DFT results

O vacancy with added 2 F near the interface of SiO2 on relaxed Si0.5Ge0.5(001), z = 0.0 Å into amorphous SiO2, with z = 0 at interface 1; HISS (remark: one site in one model; shallow levels aren't counted); stable charge across the gap of Si0.5Ge0.5: 0.00 e